First-principles data

Within GW (G0W0 from PBEsol), ZnCdSeTe [Pmm2] (superlattice period 1 + 1) is found to have a computed electronic band gap of 1.24 eV.
Within DFT (PBEsol), Al2AsP [P3m1] (3 + 3 superlattice) is found to have a G<sub>H</sub> of 42.45 GPa, a Young's modulus (Voigt–Reuss–Hill average) of 108.0 GPa, a polycrystalline Poisson's ratio ν (Hill average) of 0.273, an empirical Vickers hardness estimate of 6.410 GPa, a v<sub>L</sub> (polycrystal) of 6.659 km/s and a transverse acoustic velocity v<sub>T</sub> in polycrystalline form of 3.722 km/s.
A freestanding sheet of GaS (gallium(II) sulfide) (bilayer, one layer rotated by 180°, S at the hollow site) was studied in HSE06+D3(BJ), where its E<sub>vac</sub> − E<sub>CBM</sub> equals 3.61 eV.
Within PET-OMat-S (machine-learned potential), AgMnO2 [P63/mmc] (remark: doubtful: it relaxed to a cell whose proportions differ from the given one's by over 8%) is found to have a volume of 13.0 Å3/atom.
Within PET-OMat-S (machine-learned potential), CuRuRhNiAl<sub>4</sub> [Pmm2] (superlattice period 1 + 1) is found to have a volume of 13.1 Å3/atom.
InGa<sub>3</sub>As<sub>2</sub>SbP [Pm] (superlattice period 1 + 1) was studied in PET-OMAD-S (machine-learned potential), where its bulk modulus equals 59 GPa.
Within DFT (PBEsol), Ba<sub>2</sub>AsPBr<sub>2</sub> [P1] (superlattice period 3 + 3) is found to have a formation energy from the elements of -1.01 eV/atom.
Experimentally, HfTiO4 (Pbcn) has a density of 7.21 g/cm³. HfTiO4 [I-4m2] (1 + 1 superlattice) was studied in DFT-LDA, where its D<sub>calc</sub> equals 6.535 g/cm3, its average nearest-neighbor distance ⟨d<sub>NN</sub>⟩ equals 1.963 Å, its a-axis lattice constant equals 3.850 Å, its lattice parameter c equals 9.955 Å, its mean bond length at the Ti site for 6-fold coordination equals 1.958 Å and its mean bond length at the Hf site for 6-fold coordination equals 2.039 Å.
Hf<sub>2</sub>Zr<sub>2</sub>CN<sub>3</sub> [C2/m] (superlattice period 2 + 2) was studied in r2SCAN meta-GGA, where its formation energy from the elements equals -1.82 eV/atom.
Within DFT (PBEsol), Ag<sub>2</sub>TaNbO<sub>6</sub> [R32] (superlattice period 2 + 2) is found to have a formation energy from the elements of -1.99 eV/atom.
Within r2SCAN meta-GGA, BaSrZrTiO6 [Pm] (1 + 1 superlattice) is found to have a D<sub>calc</sub> of 5.610 g/cm3, an average nearest-neighbor distance ⟨d<sub>NN</sub>⟩ of 2.116 Å, an a-axis lattice constant of 4.144 Å, a cell length b of 4.078 Å, a lattice parameter c of 8.058 Å and an angle between the a and c axes of the conventional cell of 90.13 degrees.
Fe<sub>2</sub>NiPt [Pmmm] was studied in SevenNet-l3i5 (machine-learned potential) (remark: doubtful: it relaxed to a cell whose proportions differ from the given one's by over 8%), where its formation energy from the elements equals -0.20 eV/atom.